Simulation summary

| compound | symmetry | method | result |
|---|---|---|---|
| Sc6Ni5Al | Cmmm | r2SCAN | nearest neighbours (Sc–Ni) 2.65 Å; nearest neighbours (Sc–Al) 2.81 Å |
| Na2Bi(CO3)(PO4) | P21/m | r2SCAN | electron density of states mass 2.1 m_e; effective density of conduction states at 300 K 7.6e+19 per cm³; distance to the next conduction band 0.27 eV; hole mass 1.3 m_e; hole density of states mass 5.2 m_e; effective density of valence states at 300 K 3e+20 per cm³ |
| K2Cr2HAsO10 | P32 | r2SCAN with spin–orbit coupling | valence spin splitting 0.00 meV; conduction spin splitting 0.00 meV |
| WCl4 | P-1 | r2SCAN+U+rVV10 | gap slope with pressure -53.1 meV/GPa; theoretical gap slope with log volume 0.88 eV; theoretical least direct gap slope with log volume 0.89 eV; log moment slope with log volume 0.09; hydrostatic bulk modulus 16.7 GPa |
| C28H28CdCl2N8 | P-1 | r2SCAN+rVV10 | mean Bader basin volume (Cd) 15.4 Å³; mean Bader basin volume (C) 10.2 Å³; mean Bader basin volume (N) 12.9 Å³; mean Bader basin volume (H) 6.3 Å³; mean Bader basin volume (Cl) 33.8 Å³ |
| MgAg6Zn6 | Immm | r2SCAN | states at the Fermi level 0.27 per eV per atom |
| KSn2VF8 | P-1 | r2SCAN+U+rVV10 | electrons per atom (filled shells, V 3d) 2.9; band centre from the valence band top (filled shells, V 3d) -2.30 eV; electrons per atom (filled shells, F 2p) 5.6; band centre from the valence band top (filled shells, F 2p) -4.83 eV |
| Eu2Zn2P3 | C2/m | r2SCAN | absorption of a small sphere in water (400 to 700 nm) 7.1 μm²/μm³; absorption of a small sphere in water (700 to 1350 nm) 4.4 μm²/μm³ |